Computed values

| crystal | space group | case | method | remark | result |
|---|---|---|---|---|---|
| Mg3ScZr2 | C2/m | Hf substituting for Zr (next to 3 Mg, 3 Sc and 6 Zr), 1 in 12 | HISS | - | density of states within about 0.4 eV of the Fermi energy 0.709 states/eV per atom |
| Ni8Sb | I4/mmm | neutral Ni vacancy (next to 11 Ni and 1 Sb), 27-atom cell | DFT-PBEsol | - | density of states within about 0.4 eV of the Fermi energy 1.547 states/eV per atom; spin polarization P close to the Fermi level -21.07 %; net magnetic moment of the simulation cell (spin only) 4.583 Bohr magnetons; highest spin magnetic moment among all atomic sites 0.390 Bohr magnetons |
| BaAg2GaGe | P4/nmm | (100) surface plane, film thickness 6.8 Å | DFT (r2SCAN) | - | surface energy 0.79 J/m² |
| Ta2W | Cmcm | - | r2SCAN+SOC | doubtful: it includes the strain energy of another functional's geometry | E_f -0.07 eV/atom |
| NbMoCo6 | Pmm2 | W at the Mo position, 1 out of 4 | DFT-PBEsol | - | substitution energy E_sub -0.11 eV |
| Sn5Se6 | C2/m | - | DFT-PBEsol | - | density of states within about 0.4 eV of the Fermi energy 0.410 states/eV per atom; G_VRH 19.70 GPa; Young's modulus (Voigt–Reuss–Hill average) 51.41 GPa; Voigt-Reuss-Hill Poisson ratio ν_VRH 0.305 |
| Cr2MoVO6 | R3 | Au at the Cr position (site 2 of 2), 1 out of 8 | DFT (r2SCAN) | - | density of states within about 0.4 eV of the Fermi energy 0.239 states/eV per atom; spin polarization P close to the Fermi level -99.81 %; net magnetic moment of the simulation cell (spin only) 3 Bohr magnetons; highest spin magnetic moment among all atomic sites 2.613 Bohr magnetons |
| SrTiF6 | Fm-3m | - | optB88-vdW | doubtful | hole effective mass mh* harmonically averaged over directions 6.757 m_e |